[r²SCAN+rVV10] a-Ge24As15Te29S32 (at.%) (remark: a learned potential made the glass): average Born effective charge of As = 0.86 e, average Born effective charge of Ge = 2.37 e, average Born effective charge of S = -1.66 e, average Born effective charge of Te = -0.60 e
[r²SCAN+rVV10] a-Si0.9Al0.1O1.42N0.35 (remark: a learned potential made the glass): average Born effective charge of Al = 2.75 e, average Born effective charge of N = -2.01 e, average Born effective charge of O = -1.72 e, average Born effective charge of Si = 3.19 e
[r²SCAN+rVV10] amorphous Al55Hf18La16Ti11 oxide (remark: a learned potential made the glass): average Born effective charge of Al = 2.86 e, average Born effective charge of Hf = 4.68 e, average Born effective charge of La = 4.15 e, average Born effective charge of O = -2.17 e, average Born effective charge of Ti = 4.41 e
[r²SCAN+rVV10] a-SiO2–Li2O–Al2O3–SrO (61.7 mol% SiO2, 14.2 mol% Li2O, 9.3 mol% Al2O3, 14.8 mol% SrO) (remark: a learned potential made the glass): average Born effective charge of Al = 2.64 e, average Born effective charge of Li = 1.05 e, average Born effective charge of O = -1.70 e, average Born effective charge of Si = 3.07 e, average Born effective charge of Sr = 2.40 e
[r²SCAN+rVV10] a-Si0.58Al0.42O0.77N0.68 (remark: a learned potential made the glass): average Born effective charge of Al = 2.80 e, average Born effective charge of N = -2.26 e, average Born effective charge of O = -1.93 e, average Born effective charge of Si = 3.19 e
[r²SCAN+rVV10] a-SiO2–B2O3–La2O3 (78 mol% SiO2, 15.9 mol% B2O3, 6.1 mol% La2O3) (remark: a learned potential made the glass): average Born effective charge of B = 2.26 e, average Born effective charge of La = 3.78 e, average Born effective charge of O = -1.66 e, average Born effective charge of Si = 3.25 e
[r²SCAN+rVV10] a-Ge26Se52S22 (at.%) (remark: a learned potential made the glass): average Born effective charge of Ge = 2.39 e, average Born effective charge of S = -1.14 e, average Born effective charge of Se = -0.72 e
[r²SCAN+rVV10] a-La2O3–Nb2O5 (59 mol% La2O3, 41 mol% Nb2O5) (remark: a learned potential made the glass): average Born effective charge of La = 4.29 e, average Born effective charge of Nb = 5.38 e, average Born effective charge of O = -2.47 e
[r²SCAN+rVV10] amorphous Hf59Ta41 oxide (remark: a learned potential made the glass): average Born effective charge of Hf = 5.15 e, average Born effective charge of O = -2.47 e, average Born effective charge of Ta = 5.92 e
[r²SCAN+rVV10] amorphous Hf57Al43 oxynitride with 21% N (remark: a learned potential made the glass): average Born effective charge of Al = 2.92 e, average Born effective charge of Hf = 4.73 e, average Born effective charge of N = -2.85 e, average Born effective charge of O = -2.35 e
[r²SCAN+rVV10] a-Si0.68Ca0.2B0.12O1.54N0.13 (remark: a learned potential made the glass): average Born effective charge of B = 2.19 e, average Born effective charge of Ca = 2.34 e, average Born effective charge of N = -1.98 e, average Born effective charge of O = -1.70 e, average Born effective charge of Si = 3.17 e
[r²SCAN+rVV10] amorphous Ta38Ga37Ti25 oxide (remark: a learned potential made the glass): average Born effective charge of Ga = 3.27 e, average Born effective charge of O = -2.34 e, average Born effective charge of Ta = 5.89 e, average Born effective charge of Ti = 4.85 e